MoRh2 (Pnma) was studied in DFT (PBEsol), where its volume per atom equals 14.0 Å^3/atom.
monoclinic Bi3Sb2Te2 (C2/m, no. 12) was studied in DFT (PBEsol), where its volume per atom equals 33.9 Å^3/atom.
Within DFT (PBEsol), tetragonal Sn4SSe2Te (P4/mmm, no. 123) is found to have a volume per atom of 27.0 Å^3/atom.
Within DFT (PBEsol), K2CaSn2S4 (C2/m) is found to have a volume per atom of 30.0 Å^3/atom.